[DD-PBE0] 2H-SnS2 (P-3m1), -3% strain applied along the [1-100] axis: calculated band gap = 2.05 eV; vs measured: SnS2 (P-3m1): band gap 2.1 eV (n-type)
[PBEsol] barium titanium sulfide (Ba3Ti2S7) (I4/mmm), under 1 GPa: change in volume = -1.419 %
[HSE12] PdAl2 intermetallic (Fm-3m), +4.5% [110]/[001] shear strain: density of states within about 0.2 eV of the Fermi level = 0.310 states/eV per atom, mean Fermi velocity = 12.99 10⁵ m/s, energy relative to the unstrained cell = 5.116 meV/atom, shear stress = 1.958 GPa
[r²SCAN+D3(BJ)] W3MoS2Se6 (P3m1), -0.75% biaxial strain in the (0001) plane: energy relative to the unstrained cell = 1.803 meV/atom, mean in-plane stress, positive in tension = -1.965 GPa
[HSE06] Mo2Al (Fmmm): calculated band gap = 0.00 eV
[DD-RSH-CAM] Ba3CaS4 (P4/mmm): calculated smallest direct gap = 3.805 eV
[PBEsol] MgAg2Al2 intermetallic (C2/m): density of states within about 0.2 eV of the Fermi level = 0.265 states/eV per atom
[r2SCAN] phi-AgIn2 (I4/mcm), at 2 GPa: lattice constant a = 6.789 Å, lattice constant c = 5.670 Å, density = 8.577 g/cm³, mean distance to the nearest neighbour = 2.901 Å, shortest distance from In to its first shell of neighbours = 2.934 Å, longest distance from In to its first shell of neighbours = 2.973 Å; vs measured: AgIn2 (CuAl2 type, I4/mcm) at ambient pressure: a = 6.883, c = 5.615 Å
[LDA] iron silicide (FeSi) (P6/mmm): net moment = 0.50 μB/atom; vs measured: FeSi (phase not stated): saturation moment per atom 0.1 μB (5 K, disordered alloy, per Fe atom, magnetisation measurements)
[PBEsol+SOC] sodium manganese hydride (Na3MnH6) (R-3), (11-20) in-plane biaxial strain of -3.6%: largest spin moment on one atom = 2.087 μB, largest orbital moment on one atom, in size = 0.074 μB
[PBEsol] Ag2CdGeSeTe3 (Cm): lowest optical phonon at the zone centre (negative if imaginary) = 26.85 cm⁻¹
[r2SCAN] sodium gallium oxide (NaGaO2) (R-3m), (0001) in-plane biaxial strain of +2%: static permittivity = 11.3
[r2SCAN] RuAl2 intermetallic (I4/mmm), -0.75% strain applied along the [110] axis: lowest optical phonon at the zone centre (negative if imaginary) = 258.4 cm⁻¹
[r²SCAN+SOC] K2H2Se (C2/c), in the K2H2Te lattice: calculated smallest direct gap = 3.407 eV
[PBEsol] Nb2WMo2 intermetallic (I4/mmm): elastic constant C33 = 422.3 GPa, elastic constant C44 = 81.52 GPa, Drude plasma energy (mean over directions) = 7.622 eV, Drude plasma energy (in the basal plane) = 7.881 eV, Drude plasma energy (along c) = 7.073 eV, resistivity times mean free path, ρλ (mean over directions) = 7.127 10⁻¹⁶ Ω m²
[PBEsol] TiCuRhGa (F-43m): energy of formation = -0.53 eV/atom
[LDA] TiCu3 intermetallic (Fm-3m): density of states within about 0.2 eV of the Fermi level = 0.729 states/eV per atom, mean Fermi velocity = 3.356 10⁵ m/s
[r2SCAN] CoNiAgIr intermetallic (Pmm2), -1% strain applied along the [010] axis: volume = 13.6 Å³/atom
[HSE06] PtNi (R-3m), +1% biaxial strain in the (11-20) plane: calculated band gap = 0.00 eV; vs measured: unstrained Pt0.5Ni0.5 (alloy, disordered fcc, Fm-3m): band gap 0 eV (a metal, no gap)
[r2SCAN] tin silicide (Sn3Si5) (R3m): lattice constant a = 4.152 Å, lattice constant c = 40.79 Å, density = 4.061 g/cm³, mean distance to the nearest neighbour = 2.504 Å, shortest distance from Sn to its first shell of neighbours = 2.566 Å, longest distance from Sn to its first shell of neighbours = 2.612 Å
[LDA] AgGaSSe (C2/m): density of states within about 0.2 eV of the Fermi level = 0.613 states/eV per atom
[r2SCAN] platinum palladium nickel silicide (PtPdNi2Si2) (P4mm), under uniaxial strain of +1.6% in the [001] direction, other dimensions fixed: phonon-limited resistivity at 300 K = 12.7 μΩ cm
[HSE06] MgCuZn2 (Cmmm), on the lattice of MgAgZn2: density of states within about 0.2 eV of the Fermi level = 0.266 states/eV per atom, mean Fermi velocity = 11.36 10⁵ m/s
[HSE06] Ca2SrI6 (P-62m): density = 4.679 g/cm³, mean distance to the nearest neighbour = 3.306 Å, lattice constant a = 8.570 Å, lattice constant c = 5.185 Å, mean distance from the I site to its first shell of neighbours = 3.769 Å